Calculated properties

Calculations on an O atom (neighbours Ga at 1.86 Å (which has 4 O), Zn at 2.10 Å (4 O), Zn at 2.19 Å (4 O), In at 2.19 Å (5 O); 2.37 Å from the defect) at an O vacancy (charge 0; the missing O was bonded to 2 In, 1 Ga and 1 Zn; nearest metals In at 1.9 Å, In at 2.2 Å, Ga at 2.4 Å, Zn at 3.0 Å and Zn at 3.4 Å) in In-Ga-Zn oxide (amorphous, 2:1:3 metal atomic ratio) (broadening = 1 eV, energy calibrated to expt. ZnO peak) with r2SCAN with half a core hole (remark: not checked against measurements; a learned potential made the glass; includes a lasting rearrangement of the glass) yield an oxygen K-edge photoabsorption cross section at peak 1 of 3 of 1.24 Mb, an oxygen K-edge photoabsorption cross section at peak 2 of 3 of 0.81 Mb and an O K-edge XANES peak cross-section (peak 3 of 3) of 0.41 Mb.